DFT results

formula & case & method & remark & net number of unpaired spins (0.4 Å apart) & net number of unpaired spins (0.8 Å apart) & net number of unpaired spins (1.2 Å apart) & net number of unpaired spins (1.6 Å apart) \\
\hline
an isolated pair of neutral Co and Tl atoms & lowest electronic state found, spin-unrestricted & scalar-relativistic LDA & unlike r2SCAN's & 0.00 & 0.00 & 0.00 & 0.00 \\